Simulation summary

According to r²SCAN, substitutional W on the Ga site (W(Ga)) in α-Ga₂O₃ (R3̄c, rhombohedral) (remark: the spin is unsure) has a W local moment for q = 0 (PAW sphere) of 2.53 μ_B.

According to r²SCAN, W in an interstitial position (Wᵢ) in triclinic Hf1 O4 Zr1 (P1̄, triclinic) (alloy with ordered site occupancies) (remark: the spin is unsure; a lower state may be missing) has a W local moment for q = +5 (PAW sphere) of 0.63 μ_B, a W local moment for q = +3 (PAW sphere) of 0.64 μ_B and a W local moment for q = +1 (PAW sphere) of 0.74 μ_B.

At the r²SCAN level, W in an interstitial position (Wᵢ) in tetragonal BaTiO₃ (P4mm, tetragonal) (remark: the perfect host is probably unstable at 0 K; the spin is unsure; a lower state may be missing; the guest may have taken a host atom's site; this charge state isn't settled) shows a W local moment for q = +4 (PAW sphere) of 0.50 μ_B and a W local moment for q = +3 (PAW sphere) of -0.04 μ_B.

According to r²SCAN, W on La's site in hexagonal La2O3 (P-3m1) (remark: the spin is unsure) has a W local moment for q = 0 (PAW sphere) of 0.78 μ_B and a W local moment for q = -1 (PAW sphere) of 1.51 μ_B.

At the r²SCAN level, substitutional W on the Zr site (W(Zr)) in baddeleyite (ZrO₂) (remark: the spin is unsure) shows a W local moment for q = 0 (PAW sphere) of 1.61 μ_B and a W local moment for q = -1 (PAW sphere) of 1.01 μ_B.

At the r²SCAN level, W in an interstitial position (Wᵢ) in tetragonal PbTiO₃ (P4mm, tetragonal) (remark: the spin is unsure; a lower state may be missing; the guest may have taken a host atom's site; this charge state isn't settled) shows a W local moment for q = +5 (PAW sphere) of 0.26 μ_B and a W local moment for q = +3 (PAW sphere) of -0.08 μ_B.

According to r²SCAN, W in an interstitial position (Wᵢ) in sinoite (Si₂ON₂) (remark: the spin is unsure; a lower state may be missing) has a W local moment for q = +2 (PAW sphere) of 1.66 μ_B, a W local moment for q = +1 (PAW sphere) of 2.47 μ_B, a W local moment for q = 0 (PAW sphere) of 1.61 μ_B, a W local moment for q = -1 (PAW sphere) of 0.89 μ_B and a W local moment for q = -3 (PAW sphere) of 0.78 μ_B.

At the r²SCAN level, substitutional W (W(C)) in cubic diamond (C) (remark: the spin is unsure) shows a W local moment for q = -1 (PAW sphere) of 0.81 μ_B.